the transition state of the gas-phase protolysis WOCl3F + HCl → WOCl4 + HF, singlet path
functional: ωB97X-D3(BJ)
magnitude of the imaginary frequency: 414 cm-1
total Hirshfeld charge on the first reactant's atoms: 0.05 e

transition state of the gas-phase ligand metathesis of MoOCl4 with GeH4 yielding MoH(O)Cl3 and GeH3Cl, singlet path
functional: ωB97X-D3(BJ)
magnitude of the imaginary frequency: 209 cm-1
Mo-Ge distance (additional bond between the two reactants): 3.19 Å
Mo-Ge Mayer bond order (additional bond between the two reactants): 0.22
total Hirshfeld charge on the first reactant's atoms: -0.12 e

the transition state of the gas-phase ligand exchange Sc(Me-amd)Cp2 + Si2H6 → ScHCp2 + CH3NC(CH3)N(CH3)SiH2SiH3, singlet path, step 1 of 2; Me-amd: N,N'-dimethylacetamidinate
functional: ωB97X-D3(BJ)
magnitude of the imaginary frequency: 78 cm-1
Sc-Si distance (additional bond between the two reactants): 3.08 Å
Sc-Si Mayer bond order (additional bond between the two reactants): 0.19
total Hirshfeld charge on the first reactant's atoms: 0.07 e

transition state of the gas-phase oxidative addition Mo(EtCp)2 + Si2H6 → Mo(EtCp)2(SiH3)2, triplet path
functional: ωB97X-D3(BJ)
magnitude of the imaginary frequency: 112 cm-1
total Hirshfeld charge on the first reactant's atoms: 0.26 e
net spin population on the first reactant's atoms: 1.65

first transition structure for scission of the In-O bond of In(OH)2(H2O)-OIn(OH)2(H2O), a molecular model of In2O3, by the F⁻ ion in water, 3 further explicit waters, etchant at 1 mol/L, a path on which the metal first binds the new group; at this point: In-F forms
functional: B3LYP-D4/C-PCM
magnitude of the imaginary frequency: 81 cm-1
angle between the forming bond and the bond to the leaving group: 64 degrees

transition state of the gas-phase protolysis TaH3Cp2 + CH3C(O)OH → TaH2(CH3C(O)O)Cp2 + H2, singlet path
functional: ωB97X-D3(BJ)
magnitude of the imaginary frequency: 551 cm-1
Ta-H distance (additional bond between the two reactants): 2.44 Å
Ta-H Mayer bond order (additional bond between the two reactants): 0.20
total Hirshfeld charge on the first reactant's atoms: -0.02 e

transition state of the gas-phase ligand metathesis of WH(O)2Cl with AlH3 yielding WH2(O)2 and AlH2Cl, singlet path, step 1 of 2
functional: ωB97X-D3(BJ)
magnitude of the imaginary frequency: 481 cm-1
W-Al distance (additional bond between the two reactants): 2.84 Å
W-Al Mayer bond order (additional bond between the two reactants): 0.16
O-Al distance (additional bond between the two reactants): 1.82 Å
O-Al Mayer bond order (additional bond between the two reactants): 0.79
total Hirshfeld charge on the first reactant's atoms: -0.16 e

transition state for conversion of HfI4 and H2O2 into Hf(OOH)I3 and HI by homogeneous vapor-phase protonolysis, singlet path
functional: ωB97X-D3(BJ)
magnitude of the imaginary frequency: 611 cm-1
total Hirshfeld charge on the first reactant's atoms: -0.03 e

transition state of the gas-phase oxidative addition NbHCp2 + CH3OH → NbH2(CH3O)Cp2, singlet path
functional: ωB97X-D3(BJ)
magnitude of the imaginary frequency: 1308 cm-1
total Hirshfeld charge on the first reactant's atoms: 0.20 e

transition state of the gas-phase ligand exchange Ir(Me-amd)(CO)2 + AlCl3 → IrCl(CO)2 + Al(Me-amd)Cl2, singlet path, step 1 of 2; Me-amd: N,N'-dimethylacetamidinate
functional: ωB97X-D3(BJ)
magnitude of the imaginary frequency: 75 cm-1
total Hirshfeld charge on the first reactant's atoms: 0.24 e